Simulation summary

Calculations on one NO molecule in a-TiSi₂O₆ with r2SCAN+rVV10 (remark: not checked against measurements; a learned potential made the glass; the search can miss sites where the gas takes an electron or reacts; in some cells counted from a lower form of the glass) yield a solution energy at the lowest site (from the free gas, negative if bound, median over 5 cells) of -0.45 eV and a solution energy at the lowest site with zero-point energy (from the free gas, negative if bound, median over 5 cells) of -0.41 eV. Calculations on one N2 molecule in a-GeSe₂ with PBE0-D3(BJ) on r2SCAN+rVV10 geometries (remark: not checked against measurements; a learned potential made the glass; in some cells counted from a lower form of the glass) yield a solution energy at the lowest site (from the free gas, negative if bound, median over 5 cells) of -0.23 eV. With r2SCAN+rVV10, we obtain for one Ar atom in a-GeO₂ (remark: not checked against measurements; a learned potential made the glass) a solution energy at the lowest site (from the free gas, negative if bound, median over 5 cells) of -0.24 eV and a solution energy at the lowest site with zero-point energy (from the free gas, negative if bound, median over 5 cells) of -0.23 eV. With r2SCAN+rVV10, we obtain for one H2O molecule in amorphous Y2Si2O7 (remark: not checked against measurements; a learned potential made the glass; for the intact gas, which may also react with the glass) a solution energy at the lowest site (from the free gas, negative if bound, median over 5 cells) of -1.24 eV and a solution energy at the lowest site with zero-point energy (from the free gas, negative if bound, median over 5 cells) of -1.11 eV. Calculations on one triplet O2 molecule in a-SnO₂ with r2SCAN on r2SCAN+rVV10 geometries (remark: not checked against measurements; a learned potential made the glass; the search can miss sites where the gas takes an electron or reacts) yield a solution energy at the lowest site (from the free gas, negative if bound, median over 5 cells) of 1.34 eV. Calculations on one H2O molecule in Si₃₀B₈O₇₂ glass (a borosilicate with cation ratio B:Si = 4:15) with PBE0-D3(BJ) on r2SCAN+rVV10 geometries (remark: not checked against measurements; the glass is a bond-switching model) yield a solution energy at the lowest site (from the free gas, negative if bound, median over 5 cells) of -0.50 eV. With PBE0-D3(BJ) on r2SCAN+rVV10 geometries, we obtain for one Cl2 molecule in a-GeS₂ (remark: not checked against measurements; a learned potential made the glass; for the intact gas, which may also react with the glass) a solution energy at the lowest site (from the free gas, negative if bound, median over 5 cells) of -0.51 eV. Calculations on one triplet O2 molecule in a-Sc₂O₃ with rev-vdW-DF2 on r2SCAN+rVV10 geometries (remark: not checked against measurements; a learned potential made the glass; the search can miss sites where the gas takes an electron or reacts; in some cells the gas is partly an ion, which semilocal DFT favours, or some of the gas's spin passes to the glass) yield a solution energy at the lowest site (from the free gas, negative if bound, median over 5 cells) of 1.33 eV. With rev-vdW-DF2 on r2SCAN+rVV10 geometries, we obtain for one H2O molecule in a-In₂O₃ (remark: not checked against measurements; a learned potential made the glass; for the intact gas, which may also react with the glass; in some cells the energy may include a settling of the glass, or a lower site may be missing) a solution energy at the lowest site (from the free gas, negative if bound, median over 5 cells) of 0.16 eV. With rev-vdW-DF2 on r2SCAN+rVV10 geometries, we obtain for one N2 molecule in a-HfAl₂O₅ (remark: not checked against measurements; a learned potential made the glass; for the intact gas, which may also react with the glass; in some cells counted from a lower form of the glass) a solution energy at the lowest site (from the free gas, negative if bound, median over 5 cells) of 0.93 eV. With PBE0-D3(BJ) on r2SCAN+rVV10 geometries, we obtain for one triplet O2 molecule in a-Zr₂Al₂O₇ (remark: not checked against measurements; a learned potential made the glass; the search can miss sites where the gas takes an electron or reacts; in some cells the gas is partly an ion, which semilocal DFT favours, or some of the gas's spin passes to the glass) a solution energy at the lowest site (from the free gas, negative if bound, median over 5 cells) of 1.27 eV. Calculations on one H2 molecule in a-Ta₃N₅ with r2SCAN on r2SCAN+rVV10 geometries (remark: not checked against measurements; a learned potential made the glass; for the intact gas, which may also react with the glass) yield a solution energy at the lowest site (from the free gas, negative if bound, median over 5 cells) of 0.34 eV.